DFT results

Calculations on the gas-phase silylation Mo(CH2CHCH2)Cp(CO)2 + SiHCl3 → Mo(SiCl3)Cp(CO)2 + CH3CHCH2 with r²SCAN-D4//ωB97X-D3(BJ) (remark: not checked against measurements; an atom bridges the metal and another atom in the product) yield a reaction enthalpy at 298 K of 37.9 kJ/mol.